La₂OScY (space group P4/mmm); r2SCAN+rVV10; CIELAB lightness: 82; a*: 0.00; CIELAB b*: 1; C* value in CIELAB color space: 1
Rh5Zn2Sn (space group I4/mmm); r2SCAN; number of electrons in occupied 4d states per Rh atom: 8.4; barycentre of the filled part of the Rh 4d band referenced to the Fermi energy: -2.33 eV; number of electrons in occupied 3d states per Zn atom: 10; barycentre of the filled part of the Zn 3d band referenced to the Fermi energy: -6.91 eV; number of electrons in occupied 5s states per Sn atom: 1.3; barycentre of the filled part of the Sn 5s band referenced to the Fermi energy: -8.27 eV